V6Zn (space group R-3) was studied in r²SCAN, where its quadrupole coupling size (Zn) equals 9.42 MHz and its highest NQR line (Zn) equals 2.83 MHz.
Within r²SCAN, monoclinic Na$_2$Zn$_2$O$_3$ (space group P2$_1$/c, #14) is found to have a quadrupole coupling size (Zn) of 15.5 MHz and a highest NQR line (Zn) of 4.53 MHz.
GaTi4Te8 (space group F-43m) was studied in r2SCAN+rVV10, where its quadrupole coupling size (Ti) equals 15.8 MHz and its highest NQR line (Ti) equals 3.21 MHz.
Within r²SCAN, tetragonal MnPt$_5$Bi (space group P4/mmm, #123) is found to have a quadrupole coupling size (Bi) of 140 MHz and a highest NQR line (Bi) of 23.4 MHz.
rhombohedral Li$_3$LaPo$_3$ (space group R$\bar{3}$, #148) was studied in r2SCAN+rVV10, where its quadrupole coupling size (La) equals 2.09 MHz, its highest NQR line (La) equals 0.447 MHz, its field gradient Vzz (Po) equals 6.27 ×10²¹ V/m² and its field gradient's asymmetry (Po) equals 0.21.
orthorhombic Cs$_2$RbTiBr$_6$ (space group Pmmn, #59) was studied in r2SCAN+U+rVV10, where its quadrupole coupling size (Rb) equals 5.22 MHz, its highest NQR line (Rb) equals 2.74 MHz, its field gradient Vzz (Ti) equals 8.67 ×10²¹ V/m², its field gradient's asymmetry (Ti) equals 0.06, its quadrupole coupling size (Ti) equals 51.8 MHz and its highest NQR line (Ti) equals 11.1 MHz.
monoclinic CaCuScTe$_3$ (space group P2$_1$/m, #11) was studied in r2SCAN+rVV10, where its quadrupole coupling size (Cu) equals 2.40 MHz, its highest NQR line (Cu) equals 1.25 MHz, its field gradient Vzz (Sc) equals -0.63 ×10²¹ V/m², its field gradient's asymmetry (Sc) equals 0.49, its quadrupole coupling size (Sc) equals 3.36 MHz and its highest NQR line (Sc) equals 0.702 MHz.
Pt3Bi2S2 (space group I213) was studied in r²SCAN, where its quadrupole coupling size (S) equals 5.81 MHz and its highest NQR line (S) equals 2.90 MHz.
Within r²SCAN, monoclinic Y$_2$ScHfN$_4$ (space group P2/m, #10) is found to have a quadrupole coupling size (Hf) of 372 MHz and a highest NQR line (Hf) of 73.4 MHz.
Within r²SCAN, TiGe (space group Pnma) is found to have a quadrupole coupling size (Ge) of 26.4 MHz and a highest NQR line (Ge) of 4.07 MHz.
Within r²SCAN, cubic La$_{12}$Ni$_6$Ag (space group Im$\bar{3}$, #204) is found to have a quadrupole coupling size (Ni) of 26.0 MHz, a highest NQR line (Ni) of 13.5 MHz and a field gradient Vzz (Ag) of 0.00 ×10²¹ V/m².
Within r²SCAN, LaRu2Al3 (space group Cmcm) is found to have a quadrupole coupling size (Ru) of 148 MHz and a highest NQR line (Ru) of 44.3 MHz.
Within r2SCAN+rVV10, orthorhombic LiCaBi (space group Pnma, #62) is found to have a quadrupole coupling size (Ca) of 0.902 MHz, a highest NQR line (Ca) of 0.191 MHz, a field gradient Vzz (Bi) of 11.1 ×10²¹ V/m², a field gradient's asymmetry (Bi) of 0.12, a quadrupole coupling size (Bi) of 114 MHz and a highest NQR line (Bi) of 18.9 MHz.
tetragonal Hf$_2$TiPtN (space group P4/mmm, #123) was studied in r²SCAN, where its quadrupole coupling size (Ti) equals 56.1 MHz, its highest NQR line (Ti) equals 12.0 MHz, its field gradient Vzz (N) equals -0.28 ×10²¹ V/m², its field gradient's asymmetry (N) equals 0.00, its quadrupole coupling size (N) equals 0.138 MHz and its highest NQR line (N) equals 0.104 MHz.
Within r2SCAN+U, monoclinic K$_3$Ca$_2$MoO$_6$ (space group C2/m, #12) is found to have a quadrupole coupling size (Mo) of 3.11 MHz and a highest NQR line (Mo) of 0.926 MHz.
monoclinic CsCrH$_4$ (space group C2/m, #12) was studied in r²SCAN, where its quadrupole coupling size (Cr) equals 8.68 MHz and its highest NQR line (Cr) equals 4.95 MHz.
monoclinic KThReN$_4$ (space group P2$_1$/m, #11) was studied in r²SCAN, where its quadrupole coupling size (Th) equals 2438 MHz, its highest NQR line (Th) equals 649 MHz, its field gradient Vzz (Re) equals -30.7 ×10²¹ V/m², its field gradient's asymmetry (Re) equals 0.35, its quadrupole coupling size (Re) equals 1440 MHz and its highest NQR line (Re) equals 422 MHz.
Within r2SCAN+rVV10, C16H10BrNO4 (space group P-1) is found to have a quadrupole coupling size (Br) of 576 MHz and a highest NQR line (Br) of 288 MHz.
tetragonal SrAuZn$_2$Ge (space group I4mm, #107) was studied in r²SCAN, where its quadrupole coupling size (Zn) equals 4.78 MHz, its highest NQR line (Zn) equals 1.41 MHz, its field gradient Vzz (Ge) equals 6.61 ×10²¹ V/m², its field gradient's asymmetry (Ge) equals 0.00, its quadrupole coupling size (Ge) equals 31.3 MHz and its highest NQR line (Ge) equals 5.22 MHz.
C40 TaGe2 (space group P6422) was studied in r²SCAN, where its quadrupole coupling size (Ge) equals 44.1 MHz and its highest NQR line (Ge) equals 7.09 MHz.
Within r²SCAN, monoclinic BiCrO$_4$F (space group C2/m, #12) is found to have a quadrupole coupling size (Cr) of 8.38 MHz, a highest NQR line (Cr) of 4.31 MHz, a field gradient Vzz (F) of 8.16 ×10²¹ V/m² and a field gradient's asymmetry (F) of 0.32.
Within r²SCAN, tetragonal ZrNiPd$_2$ (space group P4/mmm, #123) is found to have a quadrupole coupling size (Ni) of 15.3 MHz, a highest NQR line (Ni) of 7.65 MHz, a field gradient Vzz (Pd) of -8.64 ×10²¹ V/m², a field gradient's asymmetry (Pd) of 0.27, a quadrupole coupling size (Pd) of 138 MHz and a highest NQR line (Pd) of 40.8 MHz.
Within r2SCAN+U, rhombohedral EuMn(CO$_3$)$_2$ (space group R$\bar{3}$, #148) is found to have a quadrupole coupling size (O) of 7.58 MHz and a highest NQR line (O) of 2.02 MHz.
orthorhombic MgGaCrS$_4$ (space group Imma, #74) was studied in r²SCAN, where its quadrupole coupling size (Ga) equals 4.16 MHz, its highest NQR line (Ga) equals 2.37 MHz, its field gradient Vzz (Cr) equals -0.89 ×10²¹ V/m², its field gradient's asymmetry (Cr) equals 0.34, its quadrupole coupling size (Cr) equals 3.21 MHz and its highest NQR line (Cr) equals 1.64 MHz.